{"formula": "Ta2V3Mn", "sg": "P63/mmc", "xc": "r2SCAN", "net moment [μB/atom]": 0.00}
{"formula": "Pb2IBrF2", "sg": "P4mm", "case": "(110) face", "xc": "r2SCAN+rVV10", "semilocal electron affinity [eV]": 3.79, "semilocal ionisation energy [eV]": 6.29}
{"formula": "tetragonal Fe2B", "sg": "I4/mcm", "case": "(312) face", "xc": "r2SCAN", "work function [eV]": 4.44, "experiment": "Fe2B (I4/mcm): work function = 3.3 eV"}
{"formula": "SrAg8Cd15Al8S32", "sg": "I-4", "xc": "r2SCANh", "volume [Å³/atom]": 23.5}
{"formula": "CaGeO3", "sg": "Cmcm", "xc": "r2SCAN+rVV10", "density [g/cm³]": 5.18, "energy above competing phases [meV/atom]": 78, "cohesive energy [eV/atom]": 5.46, "experiment": "CaGeO3 (perovskite, Pnma): density = 5.17 g/cm³"}
{"formula": "RbSbF5", "sg": "P1", "case": "(01-1) face", "xc": "r2SCAN+rVV10", "remark": "perhaps lowered by a distortion", "surface energy [J/m2]": 0.25}
{"formula": "CaZr4Te2Se6", "sg": "C2/m", "xc": "r2SCAN", "density [g/cm³]": 5.13, "energy above competing phases [meV/atom]": 18, "cohesive energy [eV/atom]": 4.99, "states at Fermi level [per eV per atom]": 0.37}
{"formula": "Nb6Mo5Ru", "sg": "Immm", "xc": "r2SCAN", "volume [Å³/atom]": 16.5}
{"formula": "alacranite (As8S9)", "sg": "P2/c", "case": "Sb on S's site", "xc": "the study of a defect in HSE06 (with r2SCAN+rVV10's lattice and size correction)", "defect's donor level by HSE06, below the conduction-band bottom [eV]": 1.41, "defect's acceptor level by HSE06, above the valence-band top [eV]": 1.82, "defect's deepest level by HSE06, from the nearer band edge [eV]": 1.05}
{"formula": "Ti2CSb", "sg": "P6_3/mmc", "case": "(0001) face", "xc": "PBEsol", "surface energy [J/m2]": 1.35}
{"formula": "gamma-In2Se3", "sg": "P6_1", "xc": "HSE06 with spin-orbit coupling where it matters, at 300 K", "density-of-states mass of the holes in HSE06 [mₑ]": 1.40}
{"formula": "Ba2Zr3S8", "sg": "C2/m", "xc": "r2SCAN+rVV10", "volume [Å³/atom]": 25.9}